1. suspended 5-cation-layer-thick membrane cut parallel to the (011) plane of polar orthorhombic HfO2 (Pmn2_1), Miller indices based on a 3.4 × 5.1 × 3.8 Å unit cell, unpassivated, surfaces named according to the polarization before relaxation: r2SCAN+rVV10 (remark: not checked against measurements; the film left that phase as it relaxed, and what it became depends on the search) mean cation–anion bond length in cation layer 1 (numbered from the positively polarized face) 2.104 angstrom, mean cation–anion bond length in cation layer 2 (numbered from the positively polarized face) 2.121 angstrom, mean cation–anion bond length in cation layer 3 (numbered from the positively polarized face) 2.120 angstrom, mean cation–anion bond length in cation layer 4 (numbered from the positively polarized face) 2.121 angstrom, mean cation–anion bond length in cation layer 5 (numbered from the positively polarized face) 2.104 angstrom